Simulation summary

At the DFT (PBE) level, a neutral vacancy on the Ga sublattice (VGa) in a sheet of indium gallium aluminum telluride (InGa2Al3Te6) (calculated in a cell of 36 atoms) shows a net magnetic moment of the simulation cell (spin only) of 0.993 Bohr magnetons and a maximum atom-resolved spin moment of 0.085 Bohr magnetons.

According to DFT (r2SCAN), a neutral interstitial H atom (H_i) in PZT 50/50 in Pm (calculated in a cell of 30 atoms) (remark: doubtful) has a net magnetic moment of the simulation cell (spin only) of 0.999 Bohr magnetons and a maximum atom-resolved spin moment of 0.441 Bohr magnetons.